crystal  symmetry  method  result
Pt3AuO6  Cmmm  r2SCAN  V/N 12 Å^3/atom
orthorhombic CoTiS2  Pnma  r2SCAN  ΔH_f -1.0 eV/atom